oxygen vacancy (V_O) in the vicinity of the SiO2/GaN(1-100) interface, 3.5 Å deep in the a-SiO2 layer measured from interface 2, bonded to 2 Si
functional: r2SCAN
remark: one site in one model; shallow levels aren't counted
stable charge state at the VBM of GaN: 2 e
stable charge state at the CBM of GaN: 0.00 e

N vacancy in the interfacial region of pseudomorphic Al0.25Ga0.75N on GaN(0001), d = 4.2 Å from interface 1 into GaN, (0001) Ga-face of GaN abutting Al0.25Ga0.75N, NN: 4 Ga
functional: TASK
remark: one site in one model; shallow levels aren't counted
stable charge state at the VBM of GaN: 1 e
stable charge state at the CBM of GaN: -1 e

nitrogen vacancy (V_N) in the vicinity of the Al2O3/GaN(0001) interface, 1.5 Å from the Al2O3/Ga-face GaN(0001) interface (interface 1), on the GaN side
functional: HISS
remark: one site in one model; shallow levels aren't counted; the defect moves or rebonds away from this site; includes a wider rearrangement of the stack
stable charge state at the VBM of GaN: 3 e
stable charge state at the CBM of GaN: -1 e